Computed values

When Pt2Te5Y2 (space group C2/m, no. 12) is calculated with r²SCAN+rVV10, the density is 8.17 g/cm³, the energy above competing phases is 26 meV/atom, the cohesive energy is 4.80 eV/atom and the states at Fermi level is 0.03 per eV per atom.

We ran r²SCAN on Ca2O7RuSb(130) (space group Imma, no. 74) (remark: may be polar) and found that its surface energy is 1.41 J/m².

We ran r²SCAN+rVV10 on MgN4Sn5 (space group R-3m, no. 166) and found that its net moment is 0.00 μB per atom.

When Bi2HfMgO8 (space group Imm2, no. 44) is calculated with G₀W₀@r²SCAN (with r²SCAN's spin-orbit coupling added), the theoretical least direct gap by G0W0 with spin-orbit coupling is 1.45 eV and the theoretical excess of the least direct gap over the band gap by G0W0 with spin-orbit coupling is 0.00 eV.

We ran r²SCAN+rVV10 on PdPtSr2 (space group Amm2, no. 38) and found that its shear modulus is 24 GPa and its Young's modulus is 64 GPa.

When Al3CoFe (space group P4mm, no. 99) is calculated with r²SCAN, the energy of formation is -0.35 eV per atom.

When C2Cr2Nb (space group P6_3/mmc, no. 194) is calculated with r²SCAN, the energy of formation is -0.19 eV per atom.

When Cu4O4V (space group Cmcm, no. 63) is calculated with r²SCAN+U, the net moment is 0.00 μB per atom.

When beta-In2Se3 (space group R-3m) is calculated with r²SCAN+rVV10, the net moment is 0.00 μB per atom.

When BiCrTi5V (space group Pmm2, no. 25) is calculated with r²SCAN, the energy of formation is -0.01 eV per atom.

We ran r²SCAN+rVV10 on MgZnNiPtS4 (space group P42mc) and found that its theoretical band gap is 0.36 eV.

We ran r²SCAN+rVV10 on Bi2Fr2RaSr (space group P-4m2, no. 115) and found that its bulk modulus is 14 GPa.

We ran r²SCAN on AuBGe2O6 (space group P1, no. 1) and found that its volume is 11.4 Å³ per atom.

We ran r²SCAN+rVV10 on Br3Mg2PSn (space group P-3m1, no. 164) and found that its density is 3.84 g/cm³, its energy above competing phases is 117 meV/atom, its cohesive energy is 3.25 eV/atom and its states at Fermi level is 0.12 per eV per atom.

Experimentally, MnGeO3 (orthopyroxene (enstatite type), Pbca) has an ordered moment of 4.27 μB (for Mn, 4.2 K, first Mn sublattice, neutron diffraction). We ran r²SCAN on MnGeO3 (space group R3c) and found that its largest atomic moment is 4.10 μB, its magnetisation is 0.00 T and its lead of parallel spins over the best other order is -20 meV per magnetic atom.

When O2TiV (space group P6_3/mmc, no. 194) is calculated with HSE06, the net moment is 0.00 μB per atom.

When GePb2SnTe4 (space group Imma, no. 74) is calculated with r²SCAN+rVV10, the shear modulus is 32.2 GPa and the Young's modulus is 79 GPa.

When BeHg7Se8 (space group F-43m, no. 216) is calculated with r²SCAN+rVV10, the density is 7.79 g/cm³, the energy above competing phases is 61 meV/atom, the cohesive energy is 2.20 eV/atom and the states at Fermi level is 0.00 per eV per atom.

When CuPN2 (space group I-42d) is calculated with AFQMC on cohesion (with the RPA's size correction), the cohesive energy by AFQMC is 4.49 eV per atom and the share of the cohesive energy that comes from correlation is 54 %.

When Mn2RhTi (space group F-43m, no. 216) is calculated with r²SCAN, the lead of parallel spins over the best other order is -158 meV per magnetic atom.

When Ba2MoN2 (space group Cmcm, no. 63) is calculated with r²SCAN, the volume is 23.0 Å³ per atom.

When CeCl3F3Mn (space group Cc, no. 9) is calculated with r²SCAN+U, the net moment is 0.62 μB per atom.

When the (10-12) surface of Mn2AlC (space group P63/mmc) is calculated with r²SCAN, the surface energy is 1.86 J/m².

When ε-FeSi (space group P2_13, no. 198) (double counting: fixed, bands: pbesol, kelvin: 600) is calculated with PBEsol+DMFT at 600 K with a fixed double counting, the magnetic ions' share of the states at the poorer edge of the gap by DMFT, taken as 0 if there is no gap or a wide band sets it is 0.00 %.

When Ni3Se4 (space group Fd-3m) (double counting: fixed, bands: r2scan, kelvin: 600) is calculated with r²SCAN+DMFT at 600 K with a fixed double counting, the magnetic ions' share of the states at the poorer edge of the gap by DMFT, taken as 0 if there is no gap or a wide band sets it is 0.00 %.

We ran r²SCAN on AlInN2(120) (space group Pna2_1, no. 33) and found that its surface energy is 1.87 J/m².

We ran r²SCAN on Fe3Co2Be (space group P4/mmm) and found that its bulk modulus is 177 GPa.

We ran r²SCAN on Cd2Cu2O5 (space group I4_1/amd, no. 141) and found that its energy of formation is -0.83 eV per atom.

When FeGeLa (space group P-6m2, no. 187) is calculated with r²SCAN, the density is 6.44 g/cm³, the cohesive energy is 4.58 eV/atom and the states at Fermi level is 0.515 per eV per atom.

When S6Sc2SrTi (space group Pnma, no. 62) is calculated with r²SCAN, the volume is 21.6 Å³ per atom.

When Li2CoNi6Ga3 (space group I4/mmm) is calculated with r²SCAN, the largest atomic moment is 1.96 μB, the magnetisation is 0.00 T, the size of the spin polarisation at Fermi level is 0.00 % and the lead of parallel spins over the best other order is -5 meV per magnetic atom.

When Co3MgZn2 (space group P4/mmm, no. 123) is calculated with r²SCAN, the volume is 13.3 Å³ per atom.